compound  symmetry  system  method  resistivity ρ at 300 K [μΩ cm]
TiZr2Si2  P4/mbm  on the lattice of TiTa2Si2  PBEsol  30